matlockite-type BaFI / DFT (r2SCAN) (remark: doubtful) / harmonic mean of the directional hole effective masses 1.021 m₀
Ba2AlGaSn2H2 [P3m1], 1 + 1 superlattice / r2SCAN+D3(BJ) / harmonic mean of the directional hole effective masses 0.125 m₀
Ba2Ca2SSeTe2 [Pm], m/n superlattice, m = 1, n = 1 / DFT-PBEsol / harmonic mean of the directional hole effective masses 0.402 m₀
BiCs2SbTe4 [Pm], m/n superlattice, m = 1, n = 1 / hybrid DFT (HSE06) (remark: doubtful) / harmonic mean of the directional hole effective masses 1.107 m₀
InAl2PSb2 [Imm2] / hybrid DFT (HSE06) / harmonic mean of the directional hole effective masses 0.198 m₀
BrClNP [Cm], m/n superlattice, m = 1, n = 1 / HSE06+D3 / harmonic mean of the directional hole effective masses 2.478 m₀
magnesium aluminum selenide MgAl2Se4 [P-42m] / TM (remark: doubtful) / harmonic mean of the directional hole effective masses 0.908 m₀
lithium calcium chloride LiCaCl3 [R3c] / hybrid DFT (HSE06) / harmonic mean of the directional hole effective masses 1.371 m₀
gadolinium lutetium oxide GdLuO3 [P3m1], m/n superlattice, m = 1, n = 1 / MVS / harmonic mean of the directional hole effective masses 1.002 m₀ / maximum spin magnetic moment on a single atom 6.747 μB
Rb4CuAgP2 [Amm2], 2 + 2 superlattice / DFT (r2SCAN) / harmonic mean of the directional hole effective masses 2.302 m₀
potassium sodium copper telluride KNaCu2Te2 [P-3m1] / optB88-vdW / harmonic mean of the directional hole effective masses 0.199 m₀ / Voigt–Reuss–Hill shear modulus 21.07 GPa / polycrystalline Young's modulus (Hill) 52.99 GPa / elastic tensor component C11 99.06 GPa / elastic tensor component C12 40.59 GPa / elastic tensor component C13 16.29 GPa
wurtzite-derived N3PZn2 / hybrid DFT (HSE06) / harmonic mean of the directional hole effective masses 0.822 m₀
Cd2Hg2Mg2S4SeTe [Cm], m/n superlattice, m = 1, n = 1 / hybrid DFT (HSE06) / harmonic mean of the directional hole effective masses 0.365 m₀
Zn2HfSnO6 [R3], 1 + 1 superlattice / mBJ / harmonic mean of the directional hole effective masses 3.528 m₀
Sr3MgSe2S2 [P4mm], 2 + 2 superlattice / DFT (r2SCAN) / harmonic mean of the directional hole effective masses 0.527 m₀
MgCdSe2 [I-42d] / BLYP / harmonic mean of the directional hole effective masses 0.375 m₀